Task: estimate the r2SCAN result for tetragonal Ta2Si (No. 140).
Answer: shear modulus 123.9 GPa and Young's modulus 315 GPa

Task: estimate the r2SCAN result for Mn2Co5SiB2 (P4/mbm).
Answer: shear modulus 132 GPa and Young's modulus 334 GPa

Q: What does r2SCAN give for tetragonal Mn3Ta5 (No. 123)?
A: The shear modulus is 115 GPa and the Young's modulus is 298 GPa.

Q: What does r2SCAN give for Bi2MgTiO6 (R3)?
A: The shear modulus is 44 GPa and the Young's modulus is 115 GPa.

Task: estimate the PBEsol result for orthorhombic FeB2 (No. 62).
Answer: shear modulus 249 GPa and Young's modulus 597 GPa

Q: What does r2SCAN give for tetragonal GaCu4Ni15 (No. 123)?
A: The shear modulus is 86 GPa and the Young's modulus is 227 GPa.

Q: What does r2SCAN give for Ti4NbIn3 (Cmmm)?
A: The shear modulus is 55 GPa and the Young's modulus is 144 GPa.

Task: estimate the r2SCAN result for orthorhombic IrMoSi (No. 62).
Answer: shear modulus 136 GPa and Young's modulus 351 GPa

Q: What does r2SCAN+U give for tetragonal CuSrF4 (No. 140)?
A: The shear modulus is 27 GPa and the Young's modulus is 73 GPa.

Q: What does r2SCAN give for cubic AgBC4N4 (No. 215)?
A: The shear modulus is 3 GPa and the Young's modulus is 9 GPa.

Task: estimate the r2SCAN result for trigonal MgSr2H6 (No. 164).
Answer: shear modulus 39 GPa and Young's modulus 92 GPa

Task: estimate the PBEsol result for cubic SnCo (No. 198).
Answer: shear modulus 59 GPa and Young's modulus 157 GPa

Q: What does r2SCAN+rVV10 give for CuMg2InS4 (I-42m)?
A: The shear modulus is 22 GPa and the Young's modulus is 61 GPa.

Q: What does r2SCAN+rVV10 give for triclinic AgGeF6 (No. 2)?
A: The shear modulus is 19 GPa and the Young's modulus is 49 GPa.

Task: estimate the r2SCAN result for monoclinic Nb8Ni2O15 (No. 15).
Answer: shear modulus 76 GPa and Young's modulus 203 GPa

Q: What does r2SCAN give for orthorhombic Zn4CdS5 (No. 44)?
A: The shear modulus is 31 GPa and the Young's modulus is 81 GPa.

Q: What does r2SCAN give for TiFeAs (Pnma)?
A: The shear modulus is 79 GPa and the Young's modulus is 200 GPa.

Q: What does r2SCAN+rVV10 give for tetragonal Be2TeS (No. 122)?
A: The shear modulus is 55 GPa and the Young's modulus is 133 GPa.

Q: What does r2SCAN+U give for MgFeCr4O8 (F-43m)?
A: The shear modulus is 72 GPa and the Young's modulus is 192 GPa.

Q: What does r2SCAN give for TaNiH3 (Cmcm)?
A: The shear modulus is 66 GPa and the Young's modulus is 178 GPa.

Task: estimate the r2SCAN result for C14 Co2Mg (No. 194).
Answer: shear modulus 56 GPa and Young's modulus 146 GPa

Task: estimate the r2SCAN result for orthorhombic AlSiCN (No. 26).
Answer: shear modulus 162 GPa and Young's modulus 389 GPa

Task: estimate the r2SCAN result for rhombohedral Zr8N5 (No. 166).
Answer: shear modulus 85 GPa and Young's modulus 221 GPa

Task: estimate the r2SCAN result for hexagonal PdV2C (No. 194).
Answer: shear modulus 99 GPa and Young's modulus 259 GPa